[HSE06] palladium telluride Pd3Te2 [Ibam, no. 72]: computed electronic band gap = 0.00 eV
[r2SCAN] cobalt platinum boride CoPtB2 [C2/m, no. 12]: enthalpy of formation = -0.02 eV/atom
[PBEsol] MgZrRhNi intermetallic [F-43m, no. 216], neutral zirconium-on-magnesium antisite defect (ZrMg), supercell of 32 atoms: density of electronic states g(E) within roughly 0.4 eV on either side of the Fermi level = 0.692 states/eV per atom
[BLYP] PdNiAuIn2 intermetallic [P3m1, no. 156], (11-20) slab, 8.7 Å thick layer (remark: doubtful: it includes the strain energy of another functional's geometry): γ_surf = 0.44 J/m2
[PBEsol] CdCl2, neutral Cd vacancy in a sheet, 36-atom cell: net spin magnetic moment per cell = 2 Bohr magnetons, highest spin magnetic moment among all atomic sites = 0.080 Bohr magnetons
[PET-MAD-S 1.6 (machine-learned potential)] Hf6CN5 [Cmmm, no. 65]: B_0 = 238 GPa
[PBEsol] Sc4Pd2NiZn intermetallic [R-3m, no. 166], (11-20) slab, 11.5 Å thick layer: density of electronic states g(E) within roughly 0.2 eV on either side of the Fermi level = 0.801 states/eV per atom
[r2SCAN] MoPtPd intermetallic [Imm2, no. 44], (1 1 0) slab, 11.2 Å thick layer: workfunction = 5.13 eV
[HSE06] C54 TiSi2, nickel atom occupying a titanium lattice site (NiTi), 1/12 substitution: substitution energy = 2.27 eV
[MACE-MPA-0 (machine-learned potential)] Zn5SSe3Te [R3m, no. 160]: enthalpy of formation = -0.67 eV/atom
[PBEsol] Pt4Ni5 intermetallic [C2/m, no. 12]: mean atomic volume = 12.6 Å^3/atom
[r2SCAN] D022 NbPd3 [I4/mmm], Mg substituting for Pd (site 2 of 2), 1 in 27: substitution energy = 0.55 eV
[LDA] manganese zinc telluride MnZn3Te4 [P-42m, no. 111], gallium atom occupying a zinc lattice site (GaZn) (site 2 of 2), 1/12 substitution (remark: doubtful: the moment doesn't fit the electron count, so bands are partly filled on this k-mesh): computed largest energy gap near the Fermi level = 0.427 eV, computed energy of the lowest unoccupied state relative to the highest occupied state = 0.000 eV
[HSE06] Ba2Cu2HfS5 [C2/m], (010) surface, 7.8 Å film (remark: doubtful: it includes the strain energy of another functional's geometry): γ_surf = 0.46 J/m2
[HSE06] Sc12In3Sn intermetallic [P4/mmm, no. 123], magnesium atom occupying an indium lattice site (MgIn) (site 1 of 2), 1/6 substitution: density of electronic states g(E) within roughly 0.4 eV on either side of the Fermi level = 1.220 states/eV per atom
[mBEEF] RuAl2 intermetallic [I4/mmm, no. 139], arsenic atom occupying a ruthenium lattice site (AsRu), 1/9 substitution (remark: doubtful: it includes the strain energy of another functional's geometry): substitution energy = 4.46 eV
[r2SCAN] cesium thallium titanium chloride Cs2TlTiCl6 [R-3, no. 148], neutral cesium monovacancy (VCs), supercell of 30 atoms (remark: doubtful: the run may have ended in a false, metastable or unconverged electronic or spin state): highest spin magnetic moment among all atomic sites = 0.851 Bohr magnetons
[PET-OMAD-S (machine-learned potential)] In4SbTe3 [I4/mmm, no. 139], (1 0 0) slab, 12.3 Å thick layer: γ_surf = 0.20 J/m2
[PBEsol] LaAuS2 [C2/m], (010) surface, 9.2 Å film: ionization potential (IP) = 5.23 eV
[LDA] Rb2GeCl4Br2 [I4/mmm], S substituting for Cl, 1 in 16: substitution energy = 2.72 eV
[vdW-DF2] Fe5Co [P-3m1], (11-20) surface, 7.9 Å film: density of electronic states g(E) within roughly 0.2 eV on either side of the Fermi level = 1.120 states/eV per atom, spin polarization near the Fermi level = 3.42 %, highest spin magnetic moment among all atomic sites = 2.527 Bohr magnetons
[PBEsol] tungsten nitride W2N [P63/mmc, no. 194], carbon atom occupying a nitrogen lattice site (CN), 1/8 substitution: substitution energy = 0.92 eV
[HSE06] KHI2 [I4/mcm, no. 140], (1 0 0) slab, 11.8 Å thick layer: slab thickness between the outermost nuclei = 10.96 Å, shortest interatomic contact = 1.727 Å
[BEEF-vdW] Y5RuCu4 intermetallic [P4/mmm, no. 123], (1 0 1) slab, 10.0 Å thick layer (remark: doubtful): density of electronic states g(E) within roughly 0.2 eV on either side of the Fermi level = 0.837 states/eV per atom
[HSE06] InAl3P3Sb [R3m], (11-20) surface, 4.1 Å film: computed minimum direct band gap = 2.640 eV
[HSE06] gold gallium selenide AuGaSe2 [I-42m, no. 121], (1 0 1) slab, 15.4 Å thick layer: computed electronic band gap = 2.31 eV
[HSE06] Cu2HgGeSSe3 [Cm, no. 8], (0 1 0) slab, 4.0 Å thick layer (remark: doubtful: it includes the strain energy of another functional's geometry): γ_surf = 0.33 J/m2
[rev-vdW-DF2] Sn4ZrGeS12 [C2/m, no. 12]: density of electronic states g(E) within roughly 0.4 eV on either side of the Fermi level = 0.234 states/eV per atom, E_mix (ref. Sn2GeS6 and Sn2ZrS6, both P-3m1) = 25.83 meV per atom
[HSE06] MgAu14Al [P4/mmm], neutral Au vacancy (site 3 of 5), 32-atom cell: density of electronic states g(E) within roughly 0.4 eV on either side of the Fermi level = 0.258 states/eV per atom
[HSEsol] Ti7Ni3 intermetallic [P63mc, no. 186], (10-10) slab, 13.5 Å thick layer: computed electronic band gap = 0.00 eV
[SevenNet-0 (machine-learned potential)] Sc4S5Se [C2/m, no. 12]: enthalpy of formation = -1.83 eV/atom
[HISS] strontium molybdenum nickel phosphide SrMoNiP2 [I-4m2, no. 119], (1 0 0) slab, 3.9 Å thick layer: ionization potential (IP) = 4.47 eV